r2SCAN run on barium magnesium germanide BaMg2Ge2 (space group #139), neutral V_Mg, under magnesium-rich conditions finished: ΔEf without atomic relaxation = 1.54 eV
HSE06 run on α-quartz SiO2 (space group P3221), Al on Si's site next to interstitial Na finished: donor level (+/0) above Ev = 0.45 eV, donor level (+/0) below Ec = 7.33 eV
r2SCAN with HSE06 band edges run on tetragonal LaVO4 (space group I41/amd), Mo on V's site (remark: further charges may be stable) finished: free-to-bound emission linewidth at 300 K (hole capture in charge state 0) = 0.76 eV
r2SCAN run on YBO2Te (space group #36), (110)-oriented surface, Te-terminated, with Y beneath finished: directionally averaged tensile surface stress = 0.4 N/m
r2SCAN with HSE06 band edges run on BeCdSi2P4 (space group #82), V_Be (remark: further charges may be stable) finished: unpaired electron count at charge +2 = 0.00, unpaired electron count at charge +1 = 1, unpaired electron count at charge -1 = 1, unpaired electron count at charge -2 = 0.00
r2SCAN+rVV10 with HSE06 band edges run on Cd3BeTe4 (space group P-43m), Cd vacancy (remark: further charges may be stable) finished: transition level (2+/0) above Ev = 0.00 eV, transition level (2+/0) below Ec = 2.09 eV, double acceptor level (−/2−) above Ev = 0.80 eV, double acceptor level (−/2−) below Ec = 1.30 eV
r2SCAN+rVV10 with HSE06 band edges run on Ag2CdSnSeS3 (space group #8), N_S, 2a (0.86, 0, 0.72) finished: unpaired electron count at charge 0 = 1, unpaired electron count at charge -1 = 0.00
HSE06 run on monoclinic HfO2 (space group P21/c), Ba on Hf's site next to Ca on Hf's site (remark: the host may rearrange around Ba_Hf–Ca_Hf(+1); a lower state of Ba_Hf–Ca_Hf(+1) may be missing; the host may rearrange around Ba_Hf–Ca_Hf(0)) finished: donor level (+/0) above Ev = 0.84 eV, donor level (+/0) below Ec = 4.85 eV
r2SCAN run on La-Ag-Zn compound La5Ag4Zn (space group #123), (100)-oriented surface, terminated by 2 Ag (out of Ag4Zn), with 5 La beneath finished: vacuum work function = 3.42 eV
HSE06 run on ordered Sr0.5Ca0.5SnO3 (space group #31), (100)-oriented surface, SrCaO2-terminated, with 2 O beneath, from the bulk band edges finished: E_vac − E_VBM = 5.47 eV
HSE06 run on C20H28N8Na2NiO6 (space group P-1), (012) surface, ending in N (out of NH) over H (out of 3 H), C (out of C2O), H (out of CNH), CN (out of C2NH2), H (out of CH), C (out of CH), CH2 (out of C2NH2), OH, CN (out of CNH), CO (out of C2O), 2 H (out of 3 H), Na, H (out of NH) and C, from the bulk band edges finished: electron affinity = 1.80 eV
r2SCAN+rVV10 run on ordered Hg0.25Zn0.75Se (space group #31), (010)-oriented surface, Zn2Se2-terminated, with Se beneath finished: surface energy per unit area = 0.47 J/m2